According to transition-state theory on PBEsol with r2SCAN+rVV10's prefactor, a single aluminum adatom on the fluorine-terminated (111) surface of silicon (one fluorine atom per top-layer atom) (remark: the same calculation in r2SCAN+rVV10 missed its lab check on barriers; an idealized termination; only a scale, as the barrier is under 3 kT) has a per-path rate constant for hopping in the lowest-barrier direction at 25 °C of 1.9e+11 s⁻¹, a per-path rate constant for hopping in the lowest-barrier direction at 100 °C of 3e+11 s⁻¹, a per-path rate constant for hopping in the lowest-barrier direction at 250 °C of 5.1e+11 s⁻¹ and a per-path rate constant for hopping in the lowest-barrier direction at 400 °C of 6.9e+11 s⁻¹.